Crystal	System	Theory	Remark	E_ads of both molecules together before reaction (negative if bound) [eV]	net reaction energy including product desorption, relative to the separated reactants [eV]	Most favorable ΔE_r among the sites examined, with reactants and products both at infinite separation [eV]	Reaction energy with products still adsorbed, relative to the separated reactants [eV]	Energy change on desorption of the gaseous product [eV]
amorphous SiO2 with 4.1 OH per nm²	etch step (*O)2SiF2 + HCl(g) + H2O(g) → (*O)SiClF2 + *OH + H2O(g) (HCl breaking the Si-O back bond, with H2O as the proton's relay; once the site has reacted with 1 HF), at a site where one Si atom starts bonded to F at 1.57, F at 1.58, O at 1.59, O at 1.61 Å, 1.45 nm² cell	r²SCAN+rVV10	not checked against measurements; one patch of a glass that a learned potential made; one site of one small amorphous model; the surface is metastable, as it has a lower form	-1.24	-0.03	-0.13	-0.54	0.51